{"compound": "AgCdRhF6", "space_group": "P4_2nm", "method": "r²SCAN", "V_zz at the Ag nucleus [×10²¹ V/m²]": 1.82, "EFG asymmetry parameter η at the Ag site": 0.71, "V_zz at the Cd nucleus [×10²¹ V/m²]": 3.72, "EFG asymmetry parameter η at the Cd site": 0.07, "V_zz at the Rh nucleus [×10²¹ V/m²]": 2.76, "EFG asymmetry parameter η at the Rh site": 0.10}
{"compound": "ScRhZn2", "space_group": "I4/mmm", "method": "r²SCAN", "mean Sc Bader volume [Å3]": 10.1, "mean Rh Bader volume [Å3]": 20.5, "mean Zn Bader volume [Å3]": 15.0}